First-principles data

With DFT-r2SCAN, we obtain for CaInF6 [Fm-3m, no. 225] an E_f of -2.8 eV per atom.

With DFT-r2SCAN, we obtain for Zr5Ge2Sb [I4/mcm, no. 140] an E_f of -0.9 eV per atom.

With r2SCAN+rVV10, we obtain for BaAgScTe3 [P21/m, no. 11] an E_f of -1.4 eV per atom.

With r2SCAN+rVV10, we obtain for Cd3MnTe4 [Pmm2, no. 25] an E_f of -0.5 eV per atom.